DFT results

According to r2SCAN-D4//rev-vdW-DF2, the reaction (1/2) Mo₂Cl₁₀(cr) → MoCl₅(g) (Pnma molecular crystal, 4 f.u. per primitive cell) (remark: the same calculation in rev-vdW-DF2 missed its lab check on differences between like compounds; the crystal's electronic state is unsure) has a sublimation energy at 0 K without ZPE of 83.0 kJ mol⁻¹ and an enthalpy of sublimation at 298 K of 78.2 kJ mol⁻¹.
According to rev-vdW-DF2, the reaction Ru(C2H5)Cp(CO)2* → Ru(CH3CH)Cp(CO)2* + H* on Ru(0001) (remark: this method missed its lab check) has an energy barrier for the surface reaction from the adsorbed initial state of 0.29 eV and an ETS relative to the gas-phase reactant of -2.53 eV.
According to HSE06, N on O's site next to N on O's site in InGaZnO4 [P2/m] (with its cations ordered, in its lowest form at each charge) (remark: the supercell may bias an open shell's anisotropy; not checked against measurements) has a linear strain dependence of the formation energy under in-plane biaxial tension on (001), defect charge -1, Fermi level pinned at the valence band edge of -66 meV/% and a first derivative of the defect formation energy with respect to tensile strain, [100] uniaxial stress, q = -1, Fermi level pinned at the top of the valence band of -10 meV/%.
At the PBEsol ΔSCF on r2SCAN+rVV10 geometries level, an O atom (bonded to C, and to 2 Mo of the surface; one of 2 alike) of intact adsorbed tricarbonyl(1,3-cyclohexadiene)ruthenium on pristine Mo(110) (adsorbed at an areal density of 0.89/nm²) (remark: not checked against measurements) shows a core-level O 1s binding-energy shift (relative to O bonded to C in gaseous Ru(chd)(CO)3, after adding the adsorbate-free surface's work function) of -2.90 eV.